Calculated properties

When the (11-20) trigonal Cd1 S2 Se1 Zn2 surface (space group P3m1, No. 156) (7.9-Å-thick slab) is calculated with DFT-PBEsol, the electron affinity is 3.98 eV.

We ran DFT-PBEsol on the (100) tetragonal As2 Fe1 Rb1 Zr1 surface (space group I-4m2, No. 119) (6.3-Å-thick slab) and found that its mean distance to the closest neighbouring atom is 2.678 angstrom, its geometric slab thickness excluding atomic radii is 4.945 angstrom and its minimum nearest-neighbour distance is 2.357 angstrom.

When RbKCu2O4 (space group Amm2) is calculated with DFT-PBEsol, the electron effective mass m* is 1.34 m_0.

We ran DFT-PBEsol on the (010) monoclinic ordered TiSi0.5Ge0.5 surface (space group C2/m, No. 12) (7.3-Å-thick slab) and found that its mean density of states in a window of roughly ±0.2 eV centred on EF is 0.836 states/eV per atom.

When tetragonal Ge1 Ni1 Pd1 (space group P4/nmm, No. 129) is calculated with DFT-PBEsol, the mean density of states in a window of roughly ±0.2 eV centred on EF is 0.177 states/eV per atom.

When the point defect Si_C^0 in beta-SiC (54-site supercell) is calculated with HSE06@PBE, the computed width of the largest electronic gap close to EF is 1.438 eV and the computed HOMO-LUMO gap is 1.438 eV. When undoped SiC (beta, F-43m) is measured, the band gap is 2.4 eV.

When the (010) monoclinic C1 Ge3 Si3 Sn1 surface (space group Cm, No. 8) (3.8-Å-thick slab) is calculated with DFT-PBEsol, the mean distance to the closest neighbouring atom is 2.128 angstrom, the geometric slab thickness excluding atomic radii is 3.544 angstrom and the minimum nearest-neighbour distance is 1.803 angstrom.

We ran PET-OMat-S (machine-learned potential) on hexagonal ordered Rb0.5K0.5Sr3 (space group P-6m2, No. 187) and found that its Hill shear modulus is 4.30 GPa, its Hill-averaged Young's modulus is 10.95 GPa, its C11 is 13.80 GPa, its C12 is 7.28 GPa, its C13 is 2.44 GPa and its C33 is 20.04 GPa.